Calculated properties

Sc2LiCu2 (space group I4/mmm) was studied in MACE-MPA-0 (machine-learned potential), where its formation energy equals -0.09 eV/atom.
Within r²SCAN+rVV10, CoPdAs (space group P4/nmm) (remark: doubtful: it includes the strain energy of another functional's geometry) is found to have a formation energy of -0.31 eV/atom.
Within mBEEF, hexagonal ZrTaAl (space group P6₃/mmc, #194) is found to have a formation energy of -0.27 eV/atom.
C8H7IO2Ru (space group P-1) was studied in rVV10, where its formation energy equals -0.31 eV/atom.
orthorhombic W₂ZrPd₄Ge₂Si₂ (space group Immm, #71) was studied in HSE06, where its formation energy equals -0.43 eV/atom.
Within MACE-MPA-0 (machine-learned potential), trigonal CsMnVCl₆ (space group P312, #149) is found to have a formation energy of -1.54 eV/atom.
Within r2SCAN, tetragonal RuNi₄Al₅ (space group P4/mmm, #123) is found to have a formation energy of -0.71 eV/atom.
Within PET-OMat-S (machine-learned potential), trigonal TiMo₃V₂N₆ (space group P3m1, #156) is found to have a formation energy of -0.87 eV/atom.
tetragonal AgNi₃Al₄ (space group P4/mmm, #123) was studied in PBEsol, where its formation energy equals -0.50 eV/atom.
Within MACE-MPA-0 (machine-learned potential), tetragonal InAl₂ (space group I4/mmm, #139) is found to have a formation energy of 0.13 eV/atom.
tetragonal U₂Pt₂Sn (space group P4/mbm, #127) was studied in LDA (remark: doubtful: it includes the strain energy of another functional's geometry), where its formation energy equals -0.39 eV/atom.
rhombohedral Y₂ScAlO₆ (space group R3̄, #148) was studied in TPSS (remark: doubtful: it includes the strain energy of another functional's geometry), where its formation energy equals -3.49 eV/atom.
Within OFR2, CBrN (space group P4/nmm) (remark: doubtful: it includes the strain energy of another functional's geometry) is found to have a formation energy of 0.43 eV/atom. Experimentally, CBrN (Pmmn) has a formation enthalpy of 33.58 kcal/mol, or 0.4854 eV/atom (298 K).
Within HSE06, orthorhombic URh₂Ge₂ (space group Fmmm, #69) is found to have a formation energy of -0.99 eV/atom.
Within rVV10, Mn6GaGe (space group P4/mmm) (remark: not the ground state) is found to have a formation energy of 0.03 eV/atom.
Within AM05, tetragonal Rh₂Al₃ (space group I4/mmm, #139) (remark: doubtful: it includes the strain energy of another functional's geometry) is found to have a formation energy of -0.86 eV/atom.